At the r²SCAN level, La2Fe2O3S2 [I4/mmm] (remark: without LO-TO splitting) shows a highest phonon wavenumber at q = 0 (without LO–TO splitting) of 506 cm⁻¹.
At the r2SCAN+rVV10 level, the yttrium scandium indium nitride YSc2In3N6 [P3m1] shows a formation energy from the elements of -1.08 eV/atom.
According to PBEsol+SOC, IrCrO4 [Cmmm] has a near-Fermi-level density of states (DOS, window half-width ≈ 0.4 eV) of 0.374 states/eV per atom, a highest spin moment of any atom of 2.112 μ_B and a largest absolute orbital contribution to an atom's magnetic moment of 0.048 μ_B.
At the M06-SX level, the yttrium ruthenium rhodium boride YRu2RhB2 [Cmmm] shows a near-Fermi-level density of states (DOS, window half-width ≈ 0.2 eV) of 0.193 states/eV per atom.
At the PET-MAD-S 1.6 (machine-learned potential) level, Al3PAsSb [P3m1] shows a formation energy from the elements of -0.48 eV/atom.
According to HISS, La2AgIn3 [P3m1] has a calculated VBM–CBM gap of 0.00 eV.
According to HSE06+D3(BJ), VNO2F6 [Cmmm] has a calculated VBM–CBM gap of 5.21 eV.
At the r2SCAN+D3(BJ) level, Bi2Se2IBr [Pm] (uniaxial strain ∥ [001]: +0.8%) shows a calculated VBM–CBM gap of 1.55 eV.